Co (Fm-3m), Ar interstitial (Ar$_{\mathrm{i}}$), ferromagnetic, other low-energy site, Ar kicks out a host Co atom and occupies its site, Ar coordinated by 13 Co, host Co displaced off lattice sites, 0.08 Å from the nearest ideal Co site by RPBE (remark: not checked against measurements; the small cell strains the interstitial, raising its energy) -> ΔE above the RPBE lowest-energy site, where Ar has 4 Co neighbors, excluding ZPE 0.10 eV